Simulation summary

We ran PET-OMat-S (machine-learned potential) on neutral boron on the carbon site in tetragonal B1 C1 Co1 La1 (P4/nmm) (32 atoms per supercell, pure elements as reference) and found that its formation energy E_f is -0.25 eV.

We ran optB88-vdW on tetragonal Au1 Ba2 F2 Te2 (P-4m2) and found that its N(E) within ~0.4 eV of EF is 0.431 states/eV per atom.

We ran DFT-LDA on the (10-10) facet of trigonal Ag1 Sc1 Se2 (P-3m1) (16.7 Å thick film) and found that its IP is 5.62 eV.

When Ti3Ru4Zn (R-3m) is calculated with HSE06 hybrid DFT, the theoretical band-gap energy is 0.00 eV.

We ran PET-OMat-S (machine-learned potential) on Rh5Pt2 (I4/mmm) (remark: without LO-TO splitting) and found that its highest phonon wavenumber at q = 0 (without LO–TO splitting) is 219 cm⁻¹.

We ran optB86b-vdW on neutral interstitial gallium in orthorhombic Al2 Ga3 In1 P6 (C222) (24 atoms per supercell, pure elements as reference) (remark: doubtful: it includes the strain energy of another functional's geometry) and found that its formation energy E_f is 3.62 eV.

We ran PET-MAD-S 1.6 (machine-learned potential) on the (110) facet of tetragonal Al2 Rh1 Ta1 (P4/mmm) (16.5 Å thick film) and found that its surface energy per unit area is 2.14 J/m^2.

When orthorhombic antimony oxysulfide (Cmc2_1) is calculated with HSE06 hybrid DFT, the theoretical min. direct gap is 1.135 eV.

When the (100) facet of tetragonal Ag2 Ge1 Mg1 Se4 (I-4) (14.8 Å thick film) is calculated with optB86b-vdW (remark: doubtful: it includes the strain energy of another functional's geometry), the surface energy per unit area is 0.59 J/m^2.

We ran DFT (PBEsol) on a strontium atom occupying a hafnium lattice site in tetragonal Ge1 Hf2 (I4/mcm) (1 of 16 replaced) and found that its N(E) within ~0.4 eV of EF is 0.597 states/eV per atom.

We ran r2SCAN meta-GGA on a gallium atom occupying a tungsten lattice site in wolframite-type zinc tungstate (with 25% gallium) and found that its lattice parameter a is 4.604 Å, its b is 5.721 Å, its c-axis length is 4.976 Å, its mean distance between the dopant and its 6 nearest neighbours is 1.978 Å and its atomic volume change ΔΩ/Ω0 is -0.328 %.

We ran r²SCAN+D3(BJ)-ATM on Nb substituting for Re in SrReO3 (C2/m) (1 in 6) and found that its ΔE_sub is -2.15 eV.